## Al2ZrTi (space group P4mm)
DFT-PBEsol results
elastic constant C13: 88.18 GPa
elastic constant C33: 143.3 GPa
elastic constant C44: 45.68 GPa
Drude plasma energy (mean over directions): 4.092 eV
Drude plasma energy (in the basal plane): 4.614 eV
Drude plasma energy (along c): 2.767 eV

## In3AuAs2Te2 (space group P-4m2)
PET-OMat-S (machine-learned potential) results
volume: 32 Å³/atom

## Bi3Zn2Ca2Sr2As (space group Cm)
hybrid DFT (HSE06) results
computed band gap: 0.6 eV

## HgZn2YMg (space group I-4m2)
DFT-PBEsol results
remark: without LO-TO splitting
top optical phonon: 250 cm-1

## AuS2I (space group C2221)
rev-vdW-DF2 results
lowest optical phonon at the zone centre (negative if imaginary): 21.86 cm⁻¹

## Pt4InHf5 (space group C2/m)
vdW-DF2 results
remark: doubtful: it includes the strain energy of another functional's geometry
energy of mixing from Hf3Pt2 and In3Pt2 in the P-3m1 structure: -90.57 meV/atom

## Cd4ZnBeSe6 (space group Cm)
PET-OMAD-S (machine-learned potential) results
volume: 25 Å³/atom

## TaNiO4 (space group I-4m2)
vdW-DF-cx results
volume: 12 Å³/atom

## GaWHf (space group Imma)
hybrid DFT (HSE06) results
energy of formation: -0.3 eV/atom

## RbCs2I3 (space group P-3m1)
DFT (LDA) results
mean electron mass: 0.29 m_e

## 1T-TaTe2 (space group P-3m1)
HSE06+D3(BJ) results
remark: without LO-TO splitting
top optical phonon: 236 cm-1

## Sc2SbAsO6 (space group R3m), -1.6% biaxial strain in the (10-10) plane
DFT-PBEsol results
energy relative to the unstrained cell: 2.917 meV/atom
mean in-plane stress, positive in tension: -2.032 GPa

## Pd5Ge (space group R32)
DFT (r2SCAN) results
density of states within about 0.2 eV of the Fermi level: 0.689 states/eV per atom

## ordered GaP0.5Sb0.5 (space group R3m), -2.4% biaxial strain in the (0001) plane
hybrid DFT (HSE06) results
computed band gap: 0.4 eV

## orthorhombic CuGeO3 (space group Pmma), -1% uniaxial strain along [010]
r2SCAN+D3(BJ) results
remark: not the ground state
largest spin moment on one atom: 0.713 μB
energy relative to the unstrained cell: 1.189 meV/atom
uniaxial stress, positive in tension: -3.241 GPa

## Au5Ta (space group C2/m), -1.5% biaxial strain in the (001) plane
DFT (r2SCAN) results
density of states within about 0.2 eV of the Fermi level: 0.418 states/eV per atom
mean in-plane stress, positive in tension: -2.349 GPa